LDA gives a 180°-twisted (antiparallel) PtS2 bilayer whose stacking slides from AbC AcB to AbC BaC (with +4% biaxial strain applied, stacking notation starts at the bottom, capitals mark anions) (remark: not checked against measurements) a 2D elastic constant C11 of one layer of 80.7 N/m and a 2D elastic constant C12 of one layer of 12.8 N/m.

LDA predicts that a 180°-twisted (antiparallel) HfSe2 bilayer whose stacking slides from AbC AcB to AbC BaC (with +2% biaxial strain applied, stacking notation starts at the bottom, capitals mark anions) (remark: not checked against measurements) has a 2D elastic constant C11 of one layer of 66.7 N/m and a 2D elastic constant C12 of one layer of 9.6 N/m.

LDA predicts that parallel bilayer MoS2 on the sliding pathway with initial state AbA BcB and final state AbA CaC (1 GPa pressure applied perpendicular to the layers, first letter is the lowest site, anion sites in capitals) (remark: not checked against measurements) has a 2D elastic constant C11 of one layer of 146.7 N/m and a 2D elastic constant C12 of one layer of 33.5 N/m.

LDA predicts that parallel bilayer WSe2 on the sliding pathway with initial state AbA BcB and final state AbA CaC (with -2% biaxial strain applied, stacking notation starts at the bottom, capitals mark anions) (remark: not checked against measurements) has a 2D elastic constant C11 of one layer of 156.7 N/m and a 2D elastic constant C12 of one layer of 26.6 N/m.

r2SCAN+rVV10 gives R-stacked bilayer H-MoTe2 along the AbA BcB → AbA CaC sliding path (2 GPa pressure applied perpendicular to the layers, first letter is the lowest site, anion sites in capitals) (remark: not checked against measurements) a 2D elastic constant C11 of one layer of 90.9 N/m and a 2D elastic constant C12 of one layer of 20.8 N/m.